Simulation summary

Sr6Ag3Zn [P21/m] by r2SCAN meta-GGA → volume 37.3 Å³ per atom